Y5Ru2 (C2/c); r2SCAN meta-GGA; shear modulus G: 27.0 GPa; E-modulus: 70.7 GPa; transverse contraction ratio: 0.31; mass density: 5.88 g/cm3; bulk modulus (K): 62.0 GPa; universal anisotropy index (5G_V/GR + KV/KR − 6): 0.38
SrBi2PtO6 (R3); r2SCAN meta-GGA; shortest Pt–O bond length: 1.98 angstrom; shortest Sr–O bond length: 2.35 angstrom; shortest Bi–O bond length: 2.36 angstrom
V2Re (I4/mmm); r2SCAN meta-GGA; electronic density of states at the Fermi level N(EF): 0.44 per eV per atom
C16H12F4N2 (P21/c); r2SCAN+rVV10; electron mass 12° off the c-axis: 1.1 m0; effective electron mass at 12° to the a* axis: 5.9 m0
Ni2RhPdGe2 (P4mm); r2SCAN meta-GGA (remark: metallic, and in good metals electrons carry most of the heat); κe (Wiedemann–Franz, 300 K): 35 W/(m K); bulk-to-shear modulus ratio: 3.14; longitudinal sound velocity: 5.30 km s⁻¹; transverse sound velocity: 2.51 km s⁻¹; average acoustic velocity: 2.82 km s⁻¹; Debye temperature (ΘD): 356 K; minimal lattice thermal conductivity (k_min): 1.0 W/(m K)
Be2TeSe (P-4m2); r2SCAN + SOC; SO split-off energy: 0.73 eV; spin splitting of the valence band: 0.00 meV; SOC-induced conduction-band spin splitting: 0.00 meV
MoBe12 (I4/mmm); r2SCAN meta-GGA; electronic density of states at the Fermi level N(EF): 0.12 per eV per atom
VP2O4Cl7 (P-1); r2SCAN+rVV10; electron DOS mass mde: 11 m0; NC (300 K): 9e+20 cm⁻³; energy offset of the second conduction band from the first: 0.02 eV; mh*: 28 m0; hole density-of-states effective mass: 13 m0; valence-band effective DOS at 300 K: 1.2e+21 cm⁻³
Ba8PdPt4 (Cm); r2SCAN meta-GGA; Drude plasma energy ħΩ_p: 1.84 eV; r.m.s. Fermi speed: 3.07 ×10⁵ m/s; ρ0 × λ: 48.0 ×10⁻¹⁶ Ω m²; plasma frequency along the direction where it is lowest: 1.52 eV; Drude plasma energy (maximum over directions): 2.32 eV; ρ0λ along the best axis: 31.2 ×10⁻¹⁶ Ω m²
Y2Te2Se (Ibam); r2SCAN+rVV10; EFG tensor eigenvalue Vzz for Y: -5.05 ×10²¹ V/m²; ηQ(Y): 0.83; EFG tensor eigenvalue Vzz for Te: 7.62 ×10²¹ V/m²; ηQ(Te): 0.83; EFG tensor eigenvalue Vzz for Se: -8.14 ×10²¹ V/m²; ηQ(Se): 0.57
C18H16FNO (P21); r2SCAN+rVV10; C 2p electron count per atom (filled states): 2.8; occupied C 2p band center relative to the valence band maximum: -4.71 eV; H 1s electron count per atom (filled states): 0.7; occupied H 1s band center relative to the valence band maximum: -5.50 eV; O 2p electron count per atom (filled states): 4.3; occupied O 2p band center relative to the valence band maximum: -3.90 eV
Mg4SnBi (C2/c); r2SCAN meta-GGA; unscreened free-electron (Drude) plasma energy: 4.13 eV; lowest principal unscreened plasma frequency: 3.77 eV; lowest plasmon energy: 12.37 eV; solar-weighted absorptance of an optically thick sample: 46 %; VLT (10 nm film): 13 %; bandwidth of hyperbolic dispersion: 0.00 eV